Simulation summary

* Ba2H3I (P-3m1): r2SCAN shifted to the HSE06 gap photon energy at which the direct absorption coefficient reaches 1 μm⁻¹ 3.55 eV, calculated E_onset − E_g 0.40 eV, photon energy at which the direct absorption coefficient reaches 10 μm⁻¹ 3.86 eV, optical absorption coefficient for vertical transitions at a wavelength of 589 nm 0.00 per μm, η_max of an ideal 0.5 μm thick solar cell (direct transitions only) 0.9 %
* CsH3PO3F (P21/c): r2SCAN+rVV10 formation energy -1.8 eV/atom
* Nd3SbO7 (Cmcm): r2SCAN shifted to the HSE06 gap n_∞ 1.96, electronic dielectric constant 3.86, 589 nm refractive index 2.00, Δn(λ → ∞) 0.008, birefringence Δn at 589 nm 0.009, Abbe number V_d 40
* VH2 (I4/mmm): r²SCAN bulk modulus K 124 GPa
* YCu5 (F-43m): r²SCAN bare Drude plasma energy 3.61 eV, energy of the lowest plasmon mode 9.78 eV, −ε′/ε″ (633 nm) 0.16, total solar absorptance of an opaque surface 36 %, luminous transmittance of a 10 nm thick film 24 %, average imaginary part of the interband relative permittivity (800–2500 nm) 37
* Ca4Zn3Si (Pmm2): r²SCAN stiffness matrix element C44 25.3 GPa, stiffness matrix element C55 21.9 GPa, stiffness matrix element C66 31.8 GPa
* Ca3LaAs3 (P213): HSE calculated smallest direct gap 1.69 eV, calculated E_g (with SOC) 1.60 eV
* Y2RhPtSi4 (Amm2): r²SCAN bulk modulus K 135 GPa
* Y2Ni3Si (P63/mmc): r²SCAN number of 4d electrons per yttrium atom in filled states 2.3, occupied Y 4d band center relative to the Fermi level -2.54 eV, number of 3d electrons per nickel atom in filled states 8.8, occupied Ni 3d band center relative to the Fermi level -2.03 eV, number of 3p electrons per silicon atom in filled states 3.2, occupied Si 3p band center relative to the Fermi level -3.46 eV
* Sr2RhGa3 (P63/mmc): r²SCAN Drude plasma energy ħΩ_p 3.80 eV, rms Fermi velocity ⟨v_F²⟩^(1/2) 5.19 ×10⁵ m/s, product of electrical resistivity ρ and carrier mean free path λ 18.3 ×10⁻¹⁶ Ω m², lowest free-carrier plasma energy 3.10 eV, maximum plasma energy ħω_p 4.10 eV, product of resistivity and electron mean free path along the most favourable axis 15.8 ×10⁻¹⁶ Ω m²
* Ti6Mn5Ir (Immm): r²SCAN Ir local moment 0.11 μ_B
* TlCr2Cl6 (P21/m): HSE calculated smallest direct gap 0.28 eV
* ZrMn5Al7 (Cm): r²SCAN number of 4d electrons per zirconium atom in filled states 3.2, occupied Zr 4d band center relative to the Fermi level -2.08 eV, number of 3d electrons per manganese atom in filled states 5.8, occupied Mn 3d band center relative to the Fermi level -2.41 eV, number of 3p electrons per aluminum atom in filled states 2.3, occupied Al 3p band center relative to the Fermi level -3.60 eV
* Y4Ir3Pd (P4/mmm): r²SCAN total DOS at the Fermi energy calculated with SOC 0.47 per eV per atom
* Zr9VO20 (P1): r2SCAN+U hole effective mass at 6° from the b axis 36 m₀
* Ca4PbBiF (Cmcm): r2SCAN+rVV10 average volume per atom 27 A^3/atom